DFT-PBEsol gives orthorhombic Au2 Ca1 Ge1 S4 in I222, no. 23 (keeping the CaAg2GeS4 lattice) a density of electronic states g(E) within roughly 0.2 eV on either side of the Fermi level of 0.047 states/eV per atom.